First-principles data

beta-Si3N4 (P63/m), started as P63 by DFT (PBEsol) => energy relative to the P31c structure -0.40 meV/atom